DFT results

At the hybrid DFT (HSE06) level, Ag incorporated on the Ni sublattice (AgNi) in Ti2MnIr2NiAl2 (P-4m2) (site fraction 1/4) shows a N(E) within ~0.4 eV of E_F of 0.231 states/eV per atom. According to r²SCAN+SOC, a (010)-oriented Li2UBr6 surface (C2/m) (11.7 Å thick layer) has a maximum spin magnetic moment on a single atom of 1.998 μ_B and a maximum on-site orbital magnetic moment (absolute value) of 0.867 μ_B. According to PBEsol+DMFT, Fe3Co2Pt4Ni (Pmm2) has a largest paramagnetic-state d-shell local moment at long times of 2.501 μ_B and a maximum short-time (τ = 0) d-shell moment of 2.760 μ_B. At the hybrid DFT (HSE06) level, B incorporated on the Al sublattice (BAl) in In3Ga3Al2N8 (C222) (12.5% B substitution) shows a computed widest DOS gap near the Fermi level E_F of 2.186 eV and a computed energy of the lowest unoccupied state relative to the highest occupied state of 2.186 eV. According to r²SCAN+D3(BJ), BaCaAuO2Cl (P2/m) has a m_h* (harmonic average over directions) of 2.831 m₀, a largest normal-mode wavenumber at the simulation cell's Brillouin-zone center of 608.7 1/cm and a Ba2AuO2Cl–Ca2AuO2Cl mixing energy (R-3m endmembers as reference) of 36.59 meV/atom. According to HSEsol, a (100)-oriented Ti4Nb2CN5 surface (C2/m) (13.6 Å thick layer) (remark: doubtful: it includes the strain energy of another functional's geometry) has a surface energy per unit area of 2.9 J m⁻². At the DFT (PBEsol) level, Na3CrSiCO7 (P21/m) shows a CBM effective mass of 1.06 m₀. According to DFT (LDA), neutral antisite S on the Pt sublattice (SPt) in PtSbS (P213) (24-atom cell, chemical potentials of the pure elements) (remark: doubtful: it includes the strain energy of another functional's geometry) has an E_f of 1.5 eV. At the DFT (PBEsol) level, Al substituting for Si in Y2Cu3Si (Pmm2) (1 in 4) shows a substitutional energy of 0.7 eV. At the PET-OMAD-S (machine-learned potential) level, Y6AlSb2 (P-62m) shows a volume of 27 Å³ per atom. At the B3LYP level, neutral antisite Se on the Sn sublattice (SeSn) in Pb2SnSeTe2 (P3m1) (24 atoms per supercell) shows a total magnetic moment per cell of 2 μ_B and a maximum spin magnetic moment on a single atom of 0.579 μ_B. According to HISS, a (11-20)-oriented Mg2Cd3Se3Te2 surface (R3m) (8.8 Å thick layer) has a computed lowest direct bandgap of 2.738 eV. According to DFT (r2SCAN), In6GaSn2 (C2/m) has a N(E) within ~0.4 eV of E_F of 0.436 states/eV per atom. According to hybrid DFT (HSE06), In incorporated on the Al sublattice (InAl) in PtNi3Al4 (I4/mmm) (site fraction 1/16) has a substitutional energy of 1.5 eV. At the r²SCAN-L level, a neutral Ag vacancy (VAg) (site 1 of 5) in MgAg12Sn3 (P4/mmm) (32 atoms per supercell) shows a N(E) within ~0.4 eV of E_F of 0.332 states/eV per atom. At the r²SCAN+D3(BJ)-ATM level, Ba2ZrGeO6 (Fm-3m) shows a computed widest DOS gap near the Fermi level E_F of 4.562 eV and a computed energy of the lowest unoccupied state relative to the highest occupied state of 4.562 eV. At the r²SCAN+SOC level, a neutral In vacancy (4-fold site) in Ba2ZnIn3Ga4 (P-4m2) (30-atom cell) shows a N(E) within ~0.4 eV of E_F of 0.351 states/eV per atom. According to hybrid DFT (HSE06), Pd incorporated on the Rh sublattice (PdRh) (next to 2 Cu, 6 Mg and 6 Rh) in Mg5Rh6Cu (C2/m) (site fraction 1/12) (remark: doubtful: it includes the strain energy of another functional's geometry) has a substitutional energy of -0.8 eV. At the hybrid DFT (HSE06) level, a neutral Si vacancy (10-fold site) in IrCo3Si2 (Pmc21) (24-atom cell) shows a N(E) within ~0.4 eV of E_F of 0.203 states/eV per atom, a spin polarisation near the Fermi level of -0.72 %, a total magnetic moment per cell of 16.97 μ_B and a maximum spin magnetic moment on a single atom of 1.964 μ_B. According to hybrid DFT (HSE06), a (100)-oriented copper bismuth oxide surface (I4/mmm) (5.9 Å thick layer) has a N(E) within ~0.2 eV of E_F of 0.060 states/eV per atom. According to r²SCAN+rVV10+SOC, a freestanding sheet of titanium dibromide (C2/m) (number of layers: 2) has an EA of 4.2 eV. According to DFT (PBEsol), LiHfRhPb (F-43m) has a median optical transition energy of 3.022 eV. According to DFT (PBEsol), a (110)-oriented Fe4ZnGa surface (C2/m) (3.5 Å thick layer) has a surface energy per unit area of 2.7 J m⁻². At the DFT (r2SCAN) level, Zr incorporated on the Sc sublattice (ZrSc) (site 2 of 3) in Sc5Ru4Rh (P4/mmm) (site fraction 1/20) shows a substitutional energy of -0.6 eV. According to r²SCAN+SOC, the (100) surface of La2SnSe5 (Pbam) (4.0 Å film) (remark: doubtful: it includes the strain energy of another functional's geometry) has a surface energy per unit area of 0.4 J m⁻². According to PET-OMat-S (machine-learned potential), NbCr5RuPd (Pmm2) has a bulk modulus B of 167 GPa. According to DFT (r2SCAN), Ga6P3AsSb2 (P3m1) has a unit cell dimension a of 4.043 angstrom and a lattice parameter c of 19.85 angstrom. At the hybrid DFT (HSE06) level, the (11-20) surface of Ti4AlSnC2 (P-6m2) (6.2 Å film) shows a N(E) within ~0.2 eV of E_F of 0.494 states/eV per atom. At the hybrid DFT (HSE06) level, a neutral O interstitial (O_i) in Y2Sc4O9 (Cm) (30-atom cell, chemical potentials of the pure elements) shows an E_f of 1.3 eV. At the DFT (r2SCAN) level, Ir substituting for Au in beta-Ti3Au (Pm-3n) (1 in 8) shows a N(E) within ~0.4 eV of E_F of 1.047 states/eV per atom. At the PET-MAD-S 1.6 (machine-learned potential) level, InGa4PAs4 (Imm2) shows a Debye temperature Θ_D from the average sound velocity of 316.2 K. At the HSEsol level, Sb incorporated on the Sn sublattice (SbSn) (site 2 of 2) in Ti2Sn3Se10 (P-1) (site fraction 1/6) shows a N(E) within ~0.4 eV of E_F of 0.258 states/eV per atom.